Simulation summary

* Pt₂NiPdSi₂ (space group P-4m2): WC (remark: doubtful: it includes the strain energy of another functional's geometry) energy of mixing from PtNiSi and PtPdSi in the P4/nmm structure 20.39 meV/atom